DFT results

crystal	symmetry	system	functional	remark	work function φ [eV]	experiment
Co	Fm3̄m, No. 225	(501) surface, non-reconstructed, misoriented from the (100) plane	LDA on rescaled PBEsol geometries	not checked against measurements	4.90	Co (fcc, Fm-3m): work function 5 eV